DFT results

Q: What does r²SCAN give for an ordered alloy formed by replacing 1 out of every 8 P atoms with Si in InP (No. 216) (F-43m In8P7Si cell, zero net charge, [111] tensile loading, transverse and shear stresses relaxed)?
A: The shortest In–P bond length at peak stress among bonds present in the unstrained crystal is 2.57 angstrom, the d_max(In–P) at peak stress over pairs that are neighbors at zero strain is 3.05 angstrom, the shortest In–Si bond length at peak stress among bonds present in the unstrained crystal is 2.65 angstrom and the d_max(In–Si) at peak stress over pairs that are neighbors at zero strain is 2.80 angstrom.